Calculated properties

When orthorhombic Au4SnGeSb2 (Imma) (Imma ordered phase, 62% dissimilar pairs) is calculated with DFT (r2SCAN) (remark: doubtful), the total-energy difference E − E(ordered P2/m) is 0.502 meV per atom.
When triclinic InSbSe4 (P-1) is calculated with HSE06+D3(BJ) (remark: doubtful: it includes the strain energy of another functional's geometry), the total-energy difference E − E(ordered P2/m) is -38.23 meV per atom.
When monoclinic ordered Ta0.5Nb0.5C (Pm) is calculated with SCAN (remark: doubtful: it includes the strain energy of another functional's geometry), the total-energy difference E − E(ordered P2/m) is 1.282 meV per atom.
When Mg2ZrTaN4 (Imma) (Imma order with 46% unlike pairs) is calculated with hybrid DFT (HSE06) (remark: doubtful: it includes the strain energy of another functional's geometry), the total-energy difference E − E(ordered P2/m) is -6.997 meV per atom.
We ran DFT (r2SCAN) on orthorhombic LiNaBi2Te4 (Imma) (Imma ordered phase, 46% dissimilar pairs) and found that its total-energy difference E − E(ordered P2/m) is 0.377 meV per atom.
When Ba2SrCaS4 (P-1) is calculated with hybrid DFT (HSE06), the total-energy difference E − E(ordered P2/m) is 18.89 meV per atom.
When orthorhombic Cd2HfZrN4 (Imma) (Imma ordered phase, 46% dissimilar pairs) is calculated with hybrid DFT (HSE06) (remark: doubtful: it includes the strain energy of another functional's geometry), the total-energy difference E − E(ordered P2/m) is 5.697 meV per atom.
We ran WC on orthorhombic Ca2AgSbS4 (Imma) (Imma ordered phase, 46% dissimilar pairs) (remark: doubtful: it includes the strain energy of another functional's geometry) and found that its total-energy difference E − E(ordered P2/m) is -0.248 meV per atom.
We ran optB88-vdW on monoclinic ordered Sc0.75Al0.25N (C2/m) and found that its total-energy difference E − E(ordered P2/m) is -9.717 meV per atom.